DFT results

Ti$_{6}$CoSb$_{2}$ (P$\bar{6}$2m), Sb$_{Ti}^{0}$ defect (14-fold site), supercell size: 27 atoms, reference: pure elements by DFT (r2SCAN) → defect formation energy 0.74 eV
Y$_{2}$Ru$_{3}$PtSi$_{4}$ (P$\bar{4}$m2), v$_{Ru}^{0}$ defect (site 1 of 3), supercell size: 30 atoms, reference: pure elements by DFT-PBEsol → defect formation energy 2.34 eV